Simulation summary

Calculations on Fe₅Pt₃Ni₂ (P4/mmm) with EAM (force field) yield a polycrystalline shear modulus in the Voigt-Reuss-Hill approximation of 46.84 GPa, a Young's modulus E in the Hill approximation of 129.3 GPa, an elastic stiffness constant C11 of 259.1 GPa, an elastic stiffness constant C12 of 128.9 GPa, an elastic stiffness constant C13 of 173.9 GPa and an elastic stiffness constant C33 of 177.8 GPa.

Calculations on MgCuF3 (P2/m) with HSE06+D3(BJ) yield a theoretical bandgap of 3.39 eV.

Calculations on KBiHf₂O₆ (Amm2) with PBE yield a cell volume per atom of 14.4 Å³ per atom.

With r2SCAN, we obtain for TiGe₂O₆ (C2) (remark: without LO-TO splitting) a maximum zone-center phonon frequency (no LO-TO splitting) of 975 1/cm.